{"formula": "YScO3", "sg": "Pnma", "measured": "density 4.931 g/cm³ (perovskite, from unit-cell volume)", "xc": "r²SCAN+rVV10", "crystallographic density D_x [g/cm3]": 4.97, "formation energy with respect to competing phases [meV per atom]": 3, "crystal binding energy relative to isolated atoms [eV per atom]": 7.32}
{"formula": "Ba7MnNb4V4O24", "sg": "C2", "xc": "DFT-HSE06", "volume per atom [Å³/atom]": 13.1}
{"formula": "CoSb16Si15Te48", "sg": "R3", "xc": "r²SCAN+rVV10", "formation energy from the elements [eV per atom]": -0.13}
{"formula": "Ag3InI6(310) surface", "sg": "C2", "xc": "r²SCAN+rVV10", "E_surf [J/m2]": 0.20}
{"formula": "PtSnS", "sg": "Pca21", "xc": "r²SCAN, at 300 K with vibrations", "equilibrium volume at 300 K (r2SCAN + phonons) [Å³/atom]": 19.66}
{"formula": "In3VO7", "sg": "Cmcm", "xc": "r²SCAN, harmonic", "r2SCAN frequency of the lowest optical mode at Γ (negative values denote imaginary frequencies) [cm⁻¹]": -269, "highest zone-centre mode frequency from r²SCAN, neglecting LO–TO splitting [cm⁻¹]": 1025, "minimum r2SCAN phonon frequency at cell-doubling zone-boundary points (negative if imaginary) [cm⁻¹]": -273, "frequency of the most unstable phonon mode from r2SCAN (negative, or 0 if all modes are stable) [cm⁻¹]": -273, "max. phonon freq. (r2SCAN) [cm⁻¹]": 1025}
{"formula": "Ga3AlP4", "sg": "I-42m", "xc": "DFT-r2SCAN", "rigidity modulus [GPa]": 56, "Young's modulus [GPa]": 139}
{"formula": "FeAlSi2", "sg": "Cmcm", "xc": "DFT-r2SCAN", "formation energy from the elements [eV per atom]": -0.15}
{"formula": "HeCa16", "sg": "Im-3m", "case": "non-spin-polarized", "xc": "DFT-r2SCAN", "crystallographic density D_x [g/cm3]": 1.52, "crystal binding energy relative to isolated atoms [eV per atom]": 1.89, "density of states at the Fermi energy [per eV per atom]": 1.039}
{"formula": "Lu4MnS7", "sg": "Cm", "xc": "DFT-r2SCAN", "maximum local moment m_max [μ_B]": 4.34, "magnetization [T]": 0.00, "energy advantage of parallel spin alignment over the best alternative arrangement [meV per magnetic atom]": -10}
{"formula": "Ga2Te3", "sg": "Cc", "xc": "r²SCAN+rVV10, with faces that a learned potential relaxed and DFT didn't", "E_form of a 5 nm particle from MLFF-relaxed slabs not re-relaxed in DFT [eV per atom]": -0.254}
{"formula": "CaCu2Al", "sg": "P63/mmc", "case": "(0001) surface", "xc": "RPBE", "ΔE_Cl (RPBE) [eV]": -2.792}
{"formula": "inverse spinel Zn2SnO4", "sg": "Imma", "case": "interstitial Fe (Fe_i)", "xc": "DFT-r2SCAN", "Fe-induced change in net cell magnetic moment (one atom added) [μ_B]": 3.97}
{"formula": "Zn2P2S6", "sg": "C2/m", "xc": "r²SCAN+rVV10", "total magnetic moment per atom [Bohr magnetons per atom]": 0.00}
{"formula": "Ag16PbMg7O32", "sg": "I-4", "case": "non-spin-polarized", "xc": "DFT-r2SCAN", "calculated bandgap [eV]": 0.00}
{"formula": "LiNdGeO4(130) surface", "sg": "Pbcn", "xc": "DFT-r2SCAN", "E_surf [J/m2]": 1.12}